{"compound": "Ni3Sb", "space_group": "I4/mmm, no. 139", "method": "DFT (r2SCAN)", "net magnetic moment μ [Bohr magnetons per atom]": 0.01}
{"compound": "HfTiSnO6", "space_group": "P21/c, no. 14", "method": "DFT (r2SCAN)", "net magnetic moment μ [Bohr magnetons per atom]": 0.00}
{"compound": "Lu2SnC", "space_group": "R-3m, no. 166", "method": "DFT (r2SCAN)", "net magnetic moment μ [Bohr magnetons per atom]": 0.00}
{"compound": "Co3Si7", "space_group": "Im-3m, no. 229", "method": "DFT (r2SCAN)", "net magnetic moment μ [Bohr magnetons per atom]": 0.00}
{"compound": "La3Mo4O12", "space_group": "P1", "method": "r²SCAN+U", "net magnetic moment μ [Bohr magnetons per atom]": 0.00}
{"compound": "ZnHfN2", "space_group": "P3m1", "method": "DFT (r2SCAN)", "net magnetic moment μ [Bohr magnetons per atom]": 0.00}
{"compound": "Li2TiO2", "space_group": "P21/m", "method": "DFT (r2SCAN)", "net magnetic moment μ [Bohr magnetons per atom]": 0.00}
{"compound": "AlTeF", "space_group": "Pbca, no. 61", "method": "r²SCAN+rVV10", "net magnetic moment μ [Bohr magnetons per atom]": 0.00}
{"compound": "MnNiZn", "space_group": "Cmcm, no. 63", "method": "DFT (r2SCAN)", "remark": "the magnetic order is undecided", "net magnetic moment μ [Bohr magnetons per atom]": 1.34}
{"compound": "HoCoSi", "space_group": "Pnma, no. 62", "method": "DFT (r2SCAN)", "remark": "4f moments left out", "net magnetic moment μ [Bohr magnetons per atom]": 0.00}
{"compound": "HfTi2O6", "space_group": "P21/c", "method": "hybrid DFT (HSE06)", "net magnetic moment μ [Bohr magnetons per atom]": 0.00}
{"compound": "GeSbTe", "space_group": "P-3m1, no. 164", "method": "r²SCAN+rVV10", "net magnetic moment μ [Bohr magnetons per atom]": 0.00}
{"compound": "MgAs2Te2Se2", "space_group": "Pnma", "method": "vdW-DF-cx", "net magnetic moment μ [Bohr magnetons per atom]": 0.00}
{"compound": "CuS", "space_group": "P4/nmm", "method": "DFT (r2SCAN)", "net magnetic moment μ [Bohr magnetons per atom]": 0.00}
{"compound": "RuIr3GaGe3", "space_group": "R3, no. 146", "method": "r²SCAN+rVV10", "net magnetic moment μ [Bohr magnetons per atom]": 0.00}
{"compound": "CdAs2", "space_group": "Aea2, no. 41", "method": "r²SCAN+rVV10", "net magnetic moment μ [Bohr magnetons per atom]": 0.00}
{"compound": "HoTm", "space_group": "P-6m2, no. 187", "method": "DFT (r2SCAN)", "remark": "4f moments left out", "net magnetic moment μ [Bohr magnetons per atom]": 0.59}
{"compound": "HfMn2FeCo4", "space_group": "P4/mmm, no. 123", "method": "DFT (r2SCAN)", "net magnetic moment μ [Bohr magnetons per atom]": 1.77}
{"compound": "K2Ba3Ta2W2O15", "space_group": "P-3m1, no. 164", "method": "DFT (r2SCAN)", "net magnetic moment μ [Bohr magnetons per atom]": 0.00}
{"compound": "NaLi7Mg4Cd4Bi8", "space_group": "I-4m2, no. 119", "method": "r²SCAN+rVV10", "net magnetic moment μ [Bohr magnetons per atom]": 0.00}
{"compound": "Li2Sc3Mg2Ni4Zn3Sb7", "space_group": "I-4m2, no. 119", "method": "hybrid DFT (HSE06)", "net magnetic moment μ [Bohr magnetons per atom]": 0.00}
{"compound": "ZnAl3GeN5", "space_group": "P1, no. 1", "method": "DFT (r2SCAN)", "net magnetic moment μ [Bohr magnetons per atom]": 0.00}
{"compound": "ErBO3", "space_group": "P-1", "method": "r²SCAN+rVV10", "remark": "4f moments left out", "net magnetic moment μ [Bohr magnetons per atom]": 0.00}
{"compound": "Ca10Cr4O17(PO4)2", "space_group": "P1, no. 1", "method": "r²SCAN+U", "remark": "the magnetic order is undecided", "net magnetic moment μ [Bohr magnetons per atom]": 0.10}